First-principles data

Calculations on the Rh-Ni-Mg-In compound Rh2Ni2Mg3In (#69) with r²SCAN yield an average volume per atom of 14.6 Å³/atom.
Calculations on Cu2InN (copper indium nitride) (#166) with HSE03 yield an average DOS within approximately ±0.2 eV of the Fermi level of 0.354 states/eV per atom and a mean Fermi velocity ⟨vF⟩ of 7.359 10⁵ m/s.
With EAM (force field), we obtain for the W-Pd compound WPd3 (#139) (pressurized to 2.5 GPa) (remark: without LO-TO splitting) a highest-frequency Γ mode without LO–TO splitting of 201 cm-1.
Calculations on Sc2SbSe (R-3m) with LDA yield an average DOS within approximately ±0.2 eV of the Fermi level of 0.472 states/eV per atom, a mean Fermi velocity ⟨vF⟩ of 4.963 10⁵ m/s, a G_VRH of 50.56 GPa, a Hill Young's modulus EH of 126.7 GPa, a stiffness matrix element C11 of 145.2 GPa and a stiffness matrix element C12 of 41.91 GPa.
With GW (G0W0@PBEsol), we obtain for SbN9 (#148) (pressurized to 2 GPa) a calculated min. direct gap of 4.127 eV.
With PBEsol, we obtain for Zn2AlGa3O8 (zinc aluminum gallium oxide) (#166) a calculated electronic band gap of 2.81 eV.
Calculations on Mg3CdZn2Se6 (magnesium cadmium zinc selenide) (#156) with r²SCAN (remark: doubtful) yield a phonon thermal conductivity along the c-axis at 300 K of 3.836 W/mK.
With r²SCAN, we obtain for NaTlTe2 (P-4m2) an average volume per atom of 39.8 Å³/atom.
Calculations on PbSiGe6 (#82) (+1% (001) biaxial strain) with PBEsol yield an average DOS within approximately ±0.2 eV of the Fermi level of 0.036 states/eV per atom, a total energy per atom referenced to zero strain of 1.621 meV atom⁻¹ and a direction-averaged in-plane stress σip (positive for tension) of 1.029 GPa.
With rigid-ion Morse (force field), we obtain for rutile GeO2 (#136) (+2% strain along [110], no Poisson relaxation) a total energy per atom referenced to zero strain of 5.503 meV atom⁻¹ and a σ_uniaxial (tensile > 0) of 9.050 GPa.
With SCAN, we obtain for BaSrZrNbO6 (F-43m) a ΔEf of -3.35 eV atom⁻¹.
With PET-OMAD-S (machine-learned potential), we obtain for the Ti-Ta-Ru-Al compound TiTaRu4Al2 (#123) a lowest zone-centre optic mode frequency (negative when imaginary) of 142.8 cm-1.